First-principles data

When NaAgZn2Cl6 in #15 is calculated with r²SCAN+rVV10, the mh* (10° from a) is 2.3 m_e, the hole effective mass along [010] is 5.2 m_e and the hole effective mass at 10 degrees from the direction perpendicular to the ab plane is 14 m_e. We ran r²SCAN+U on Sr2NiO3F in #107 and found that its cell volume per atom is 13.2 Å³ per atom. We ran r²SCAN+rVV10 shifted to the HSE06 gap on Sn2P2O7 in C2/c and found that its direct absorption edge (α = 1 μm⁻¹) is 3.39 eV, its theoretical absorption onset energy minus bandgap is 0.00 eV, its direct absorption edge (α = 10 μm⁻¹) is 3.53 eV, its α_dir(589 nm) is 0.00 per μm and its theoretical maximum power conversion efficiency of a 0.5 μm thick solar cell from direct absorption is 1.8 %. When Ba2Au2In3 in C2/m is calculated with r2SCAN meta-GGA, the 5p-projected electron count per Ba site in the occupied bands is 6.0, the DOS-weighted average of E − EF over occupied Ba 5p states is -14.08 eV, the 5d-projected electron count per Au site in the occupied bands is 9.7, the DOS-weighted average of E − EF over occupied Au 5d states is -4.75 eV, the 5s-projected electron count per In site in the occupied bands is 1.4 and the DOS-weighted average of E − EF over occupied In 5s states is -5.32 eV. We ran r2SCAN meta-GGA on BaAg2In in #194 and found that its Vzz at the Ba nucleus is -7.58 ×10²¹ V/m², its EFG asymmetry parameter η at the Ba site is 0.00, its absolute value of eQV_zz/h at the barium nucleus is 43.3 MHz, its highest Ba NQR frequency is 21.6 MHz, its Vzz at the Ag nucleus is 12.5 ×10²¹ V/m² and its EFG asymmetry parameter η at the Ag site is 0.00. We ran r²SCAN+rVV10 shifted to the HSE06 gap on Rb2ZnSnBr6 in #148 and found that its n∞ is 2.09, its high-frequency dielectric constant ε∞ is 4.38, its optical constant n at 589 nm is 2.27, its Δn (long-wavelength limit) is 0.034, its birefringence (λ = 589 nm) is 0.049 and its direct absorption edge (α = 1 μm⁻¹) is 2.84 eV. When Zr8C3Sb2N3 in #164 is calculated with r2SCAN meta-GGA, the Re εr at 633 nm wavelength is -7.1 and the imaginary dielectric function ε2(633 nm) is 18. We ran r2SCAN meta-GGA on LaTa2Fe9 in #166 and found that its DOS(EF) (with SOC) is 0.67 per eV per atom and its binding energy per atom relative to free atoms (SOC included) is 4.99 eV/atom. When ZnInAlTe3Se in #1 is calculated with r²SCAN+rVV10 shifted to the HSE06 gap, the n∞ is 2.78, the high-frequency dielectric constant ε∞ is 7.74, the optical constant n at 589 nm is 3.22, the Δn (long-wavelength limit) is 0.117, the birefringence (λ = 589 nm) is 0.373 and the direct absorption edge (α = 1 μm⁻¹) is 2.17 eV. When Fe2(OH)3Cl (ferrous hydroxychloride) in #12 is calculated with r²SCAN+U, the first-neighbor distance r(O–H) is 0.97 angstrom, the first-neighbor distance r(Fe–O) is 2.05 angstrom and the first-neighbor distance r(H–Cl) is 2.32 angstrom. We ran r²SCAN+rVV10 on GaSbCl6 in #14 and found that its absolute value of eQV_zz/h at the antimony nucleus is 418 MHz and its highest Sb NQR frequency is 111 MHz. When VO(SeO4) in #15 is calculated with r2SCAN meta-GGA, the electron effective mass along c is 0.56 m_e, the electron effective mass perpendicular to the bc plane is 8.8 m_e and the electron effective mass along b is 37 m_e. We ran r2SCAN meta-GGA on Au3InGaSb in #11 and found that its free-carrier plasma energy without interband screening is 6.05 eV, its minimum unscreened plasma energy over polarizations is 4.70 eV, its lowest plasmon frequency is 11.66 eV, its negative of the ratio of the real to the imaginary part of the permittivity at 633 nm is 1.1, its solar absorptance at zero transmittance is 21 % and its T_vis of a 10 nm film is 18 %. We ran r²SCAN+rVV10 on BaLa3Se4 in #194 and found that its bulk resistivity times mean free path along the axis where the product is largest is 35.9 ×10⁻¹⁶ Ω m². We ran r2SCAN meta-GGA on AgPO3 (silver metaphosphate) in #62 and found that its bulk modulus B is 14 GPa. We ran r2SCAN meta-GGA on Zr3Pd in #223 and found that its Fermi-level density of states is 1.29 per eV per atom. We ran r²SCAN+rVV10 on Sr(NH3)2Br2 in #12 and found that its first-neighbor distance r(N–H) is 1.02 angstrom, its first-neighbor distance r(H–Br) is 2.59 angstrom and its first-neighbor distance r(Sr–N) is 2.64 angstrom. We ran r2SCAN meta-GGA on Ca2Rh2ZnAl in #72 and found that its bulk modulus B is 62 GPa. When Ag2CuTeSe4 in I-4 is calculated with r²SCAN+rVV10, the DOS(EF) (with SOC) is 0.54 per eV per atom. When YPd4Au3O12 in #204 is calculated with r2SCAN meta-GGA, the Drude plasma frequency is 3.29 eV, the r.m.s. Fermi speed is 3.31 ×10⁵ m/s and the ρλ is 15.7 ×10⁻¹⁶ Ω m². We ran r²SCAN+rVV10 on RbMnScTe3 in #63 and found that its net magnetization is 0.00 Bohr magnetons per atom. We ran r2SCAN meta-GGA on Cu2BeGeS4 in #121 and found that its energy above hull (E_hull) is 26 meV per atom, its crystal binding energy relative to isolated atoms is 4.00 eV/atom and its volumetric mass density is 4.08 g/cm³. When Sc6MoBi2 in #189 is calculated with r2SCAN meta-GGA, the first-neighbor distance r(Sc–Mo) is 2.74 angstrom and the first-neighbor distance r(Sc–Bi) is 3.04 angstrom. When SbOF3 in #14 is calculated with r²SCAN+rVV10 shifted to the HSE06 gap, the direct absorption edge (α = 1 μm⁻¹) is 4.34 eV, the theoretical absorption onset energy minus bandgap is 0.18 eV, the direct absorption edge (α = 10 μm⁻¹) is 5.77 eV, the α_dir(589 nm) is 0.00 per μm and the theoretical maximum power conversion efficiency of a 0.5 μm thick solar cell from direct absorption is 0.0 %.